Calculated properties

We ran r²SCAN+rVV10 on GaNaTeS in Ima2, no. 46 and found that its mean atomic volume is 25 Å^3/atom.

When MgTeO<sub>4</sub> in Cmmm, no. 65 is calculated with DFT-r2SCAN, the mean atomic volume is 11 Å^3/atom.

We ran DFT-r2SCAN on Zn<sub>4</sub>PTe<sub>2</sub>I in I-4, no. 82 and found that its mean atomic volume is 27 Å^3/atom.

When Pb<sub>5</sub>Rh<sub>3</sub>Sr in P6/mmm, no. 191 is calculated with DFT-r2SCAN, the mean atomic volume is 26 Å^3/atom.

We ran DFT-PBEsol on V14OsSb in Pm-3m and found that its mean atomic volume is 13 Å^3/atom.

We ran r²SCAN+rVV10 on Na<sub>2</sub>RbH<sub>2</sub>F in I-4m2, no. 119 and found that its mean atomic volume is 18 Å^3/atom.

When CaZnS<sub>4</sub>C<sub>4</sub>N<sub>4</sub> in I-4, no. 82 is calculated with DFT-r2SCAN, the mean atomic volume is 20 Å^3/atom.

When Al<sub>2</sub>Rh<sub>3</sub>Mg<sub>2</sub> in P4/mmm, no. 123 is calculated with DFT-r2SCAN, the mean atomic volume is 15 Å^3/atom.